Formula  Symmetry  Theory  Result
NaMnBr<sub>3</sub>  R-3  HSE06  theoretical band gap 4.74 eV
K<sub>2</sub>BaPu<sub>2</sub>O<sub>7</sub>  I4/mmm  r2SCAN+U  energy above hull 6 meV/atom; density 6.56 g/cm³
C<sub>6</sub>H<sub>4</sub>AgNO<sub>2</sub>  P2<sub>1</sub>/c  r2SCAN+rVV10  mean Bader basin volume (Ag) 22.3 Å³; mean Bader basin volume (C) 8.7 Å³; mean Bader basin volume (O) 15.5 Å³; mean Bader basin volume (N) 12.7 Å³; mean Bader basin volume (H) 5.4 Å³
Cs<sub>3</sub>In<sub>2</sub>Sb<sub>3</sub>  Cmcm  r2SCAN+rVV10  mean Bader charge (Cs) 0.69 e; mean Bader charge (In) 0.36 e; mean Bader charge (Sb) -0.93 e
Rb2WCl4F2  C2/m  r2SCAN+U+rVV10  energy above hull 6 meV/atom; density 4.14 g/cm³
La<sub>6</sub>RhPt<sub>5</sub>  C2/m  r²SCAN  unscreened plasma energy of free electrons 4.63 eV; least unscreened plasma energy over polarisations 4.53 eV; lowest plasmon 0.98 eV; width of clear window above plasmon 0.00 eV; plasmonic quality −ε1/ε2 at 633 nm 0.55; sunlight absorbed by an opaque piece 46 %
CeHICl  P-3m1  r2SCAN+rVV10  site moments (Ce) 0.94 μB
Mn<sub>2</sub>CrO<sub>4</sub>  P-1  HSE06  theoretical least direct gap 2.31 eV
MoCo2  Cmcm  r²SCAN  nearest neighbours (Co–Co) 2.52 Å; nearest neighbours (Mo–Co) 2.57 Å
Ca<sub>2</sub>Ir<sub>4</sub>Ga<sub>3</sub>Ge  P-4m2  r²SCAN  resistivity times mean free path along worst axis 36.4 ×10⁻¹⁶ Ω m²
C<sub>12</sub>H<sub>12</sub>N<sub>2</sub>O<sub>3</sub>S  P-1  r2SCAN+rVV10  gap slope with pressure -98.1 meV/GPa; theoretical gap slope with log volume 1.32 eV; theoretical least direct gap slope with log volume 1.26 eV; hydrostatic bulk modulus 13.4 GPa
Ba<sub>2</sub>ZnZrTe<sub>5</sub>  Cmc2<sub>1</sub>  r2SCAN+rVV10  theoretical least direct gap 0.42 eV; theoretical band gap with spin-orbit coupling 0.14 eV
Fr<sub>2</sub>AgPuBr<sub>6</sub>  Fm-3m  r2SCAN+rVV10  sizes of spin moments (with spin-orbit coupling, Pu) 4.63 μB; net spin moment (with spin-orbit coupling) 4.85 μB per formula unit
EuCuTeF  P4/nmm  r²SCAN  electron mass (in the ab plane) 0.32 m_e; electron mass (along c) 1.4 m_e
AgIr<sub>4</sub>S<sub>8</sub>  C2/m  r²SCAN  resistivity times mean free path along worst axis 122 ×10⁻¹⁶ Ω m²
Na<sub>2</sub>U<sub>2</sub>VS<sub>6</sub>  C2/m  r²SCAN  sizes of spin moments (with spin-orbit coupling, U) 1.87 μB; sizes of spin moments (with spin-orbit coupling, V) 2.27 μB; net spin moment (with spin-orbit coupling) 6.77 μB per formula unit